Within r²SCAN+rVV10, a surface O atom (bonded to 2 H and Hf; donating an H bond to O; 0.4 Å above the adsorbate-free surface's top heavy atom) beside reacted HCOOH (split into CHO2 (on Hf) and H (on O)) on OH-terminated m-HfO2(-111) (terminal OH: 2.3 nm⁻², bridging OH: 2.3 nm⁻²) (surface coverage 0.76 nm⁻²) (remark: other products may be lower) is found to have a shortest O–H bond length of 0.97 angstrom, a distance from O to its farthest bonded H neighbor of 1.01 angstrom, a length of the O–Hf bond of 2.28 angstrom and a r(H···O) as hydrogen-bond donor of 1.65 angstrom.